DFT results

| compound | symmetry | case | theory | remark | result |
|---|---|---|---|---|---|
| IrGaS | Pmn21 | - | mBJ | - | theoretical band gap 0.9 eV |
| In3AlP3Sb | R3m | [0001]–[11-20] shear strain: +3.38% | HISS | - | theoretical band gap 0.6 eV |
| LiLuOS | P4/nmm | cell parameters taken from LiLaOS | HSE06+BSE | - | refractive index at 589 nm including excitonic effects 2.508 |
| FrCs3Br4 | Cmmm | - | PET-MAD-S 1.6 (machine-learned potential) | - | heat of formation -2.1 eV atom⁻¹ |
| LuScN2 | Cmmm | - | PBEsol | - | DOS near E_F (about ±0.4 eV) 0.053 states/eV per atom; G_Hill 158.2 GPa; Young's modulus (Voigt–Reuss–Hill average) 374.4 GPa; ν (Hill average) 0.183; speed of sound (longitudinal, polycrystalline) 6.921 km/s; aggregate shear-wave velocity V_S 4.309 km/s |
| Sc3HfZr2Ru6 | Immm | - | PET-OMat-S (machine-learned potential) | - | aggregate shear-wave velocity V_S 2.878 km/s; Θ_D (elastic) 373.3 K |
| MoVSi | P4/nmm | - | OFR2 | - | heat of formation -0.4 eV atom⁻¹ |
| In3SbSe2 | Fmmm | - | HSE06 | - | theoretical band gap 0.0 eV |
| rock-salt YN | Fm-3m | - | r2SCAN | without LO-TO splitting | ω_max(Γ) 200 cm-1 |
| HfLu2Au | P4/mmm | - | HSE06 | - | DOS near E_F (about ±0.2 eV) 0.774 states/eV per atom; average Fermi velocity 3.577 10⁵ m/s; G_Hill 39.17 GPa; Young's modulus (Voigt–Reuss–Hill average) 100.4 GPa; c11 136.5 GPa; c12 37.54 GPa |
| NbIrCo | P63/mmc | - | MS-PBEl | - | heat of formation -0.4 eV atom⁻¹ |
| Zr2NiAl8 | P4/mmm | - | EAM (force field) | - | B_0 59 GPa |
| Cu2TiSTe2 | C2/m | cell parameters taken from Cu2ZrSTe2 | HSE06 | - | theoretical minimum direct energy gap 0.854 eV |
| SnSSe | Cc | - | r2SCAN | - | density 4.128 g/cm3; mean nearest-neighbor separation 2.458 angstrom; c-axis length 6.544 angstrom; lattice parameter β (conventional cell) 128.9 deg; mean Sn-site bond distance (CN = 4) 2.480 angstrom |
| AgBSe2 | I-42d | - | PBEsol | - | mean atomic volume 19 Å³ per atom |
| Ag2CuSbSe4 | I-42m | - | PET-MAD-S 1.6 (machine-learned potential) | - | G_Hill 13.96 GPa; Young's modulus (Voigt–Reuss–Hill average) 38.47 GPa; c11 60.92 GPa; c12 44.56 GPa; c13 47.95 GPa; c33 71.14 GPa |
| Zn3Al | C2/m | - | r2SCAN | - | length of lattice vector a 8.777 angstrom; b-axis length 2.917 angstrom; c-axis length 4.713 angstrom; density 6.210 g/cm3; mean nearest-neighbor separation 2.634 angstrom; lattice parameter β (conventional cell) 98.44 deg |
| MgCuTe2 | Amm2 | cell parameters taken from MgAgTe2 | LDA | - | theoretical band gap 0.0 eV |
| HfTi2O6 | Cm | - | MACE-MPA-0 (machine-learned potential) | - | heat of formation -3.3 eV atom⁻¹ |
| CaBiSbF8 | Cm | - | TM | - | direction-averaged hole mass m_h (harmonic mean) 2.146 mₑ |
| Cs2ZnPbCl6 | Fm-3m | - | HSE06 | - | heat of formation -1.6 eV atom⁻¹ |
| NiIn2 | Fm-3m | +2% (001) biaxial strain, out-of-plane dimension fixed | vdW-DF3-opt1 | - | DOS near E_F (about ±0.2 eV) 0.453 states/eV per atom; average Fermi velocity 9.495 10⁵ m/s; energy relative to the unstrained structure 9.483 meV per atom; average in-plane stress (σ_xx + σ_yy)/2 (tensile > 0) 3.764 GPa |
| Mg2Al2S3Te2 | P-3m1 | external pressure of 4.5 GPa | rVV10 | without LO-TO splitting | ω_max(Γ) 571 cm-1 |
| PdAuZn | Cm | (001) biaxial strain, ε = -0.75% | HSEsol | - | theoretical band gap 0.0 eV |
| Pd2Ga2Ge | P-3m1 | - | PBEsol | - | bulk resistivity at room temperature 18 μΩ cm |
| Ni2CuAl | Pmmm | - | LDA | - | DOS near E_F (about ±0.2 eV) 0.329 states/eV per atom; average Fermi velocity 5.672 10⁵ m/s |
| ordered AlSb0.4As0.6 | Cm | - | PET-OMAD-S (machine-learned potential) | without LO-TO splitting | ω_max(Γ) 349 cm-1 |
| Li2MgZnAs2 | P-4m2 | - | rev-vdW-DF2 | - | direction-averaged hole mass m_h (harmonic mean) 0.184 mₑ |
| HgAlSCl | P3m1 | - | vdW-DF3-opt2 | - | direction-averaged hole mass m_h (harmonic mean) 0.629 mₑ |
| Tl3H2F | I4/mmm | cell parameters taken from K3H2F | vdW-DF | - | theoretical band gap 0.0 eV |
| MgLu2GeO6 | R3 | - | r2SCAN+D3(BJ)-ATM | - | theoretical band gap 4.9 eV |
| PdNi2Ga | P4/mmm | - | MACE-MPA-0 (machine-learned potential) | - | B_0 164 GPa |